- cubic antiperovskite PdCu$_3$N: SevenNet-l3i5 (machine-learned potential) formation energy 0.09 eV/atom
- C5P4 (R3c): rVV10 volume 21.1 Å³/atom
- Ti$_2$SiN (R3m): r2SCAN meta-GGA phonon-limited resistivity at 300 K 11.8 μΩ cm
- BaSrAu4O4 (I-4m2): DD-RSH-CAM calculated band gap 3.29 eV